* MgZn3S3Se (Pm, #6): GGA-PBEsol theoretical band gap 1.9 eV
* SiC (P-6m2, #187), isolated sheet, 1 monolayer: LDA electron affinity 2.8 eV [experiment: SiC (4H, P63mc): electron affinity 3.2 eV]
* SbSBr (Pnma, #62), Se at the S position (Se_S), 1 out of 8: PBE+D3(BJ) lattice constant a 8.202 Å, lattice constant b 3.937 Å, lattice constant c 9.787 Å, mean distance from the doped site to its 3 nearest neighbours 2.727 Å, change in volume per atom 1.102 %
* LuOs3B2 (P6/mmm, #191), Pt at the Os position (Pt_Os), 1 out of 18: r2SCAN+SOC density of states within about 0.4 eV of the Fermi level 0.509 states/eV per atom
* In2Al2PAs3 (Cm, #8), (0 1 0) slab, 4.1-Å-thick slab: GGA-PBEsol electron affinity 3.7 eV
* face-centered cubic Cu, (0 0 1) slab, 3.6-Å-thick slab: PBE+D3(BJ) work function 4.8 eV [experiment: work function 4.6 eV (single crystal, (001) face)]
* NbPSe (Immm, #71), (1 0 0) slab, 5.1-Å-thick slab: GGA-PBEsol mean distance to the nearest neighbour 2.432 Å, distance between the film's outermost nuclei 4.138 Å, shortest distance between two atoms 2.193 Å
* Na2TaNbO6 (R3): GGA-PBEsol volume 12 Å³ per atom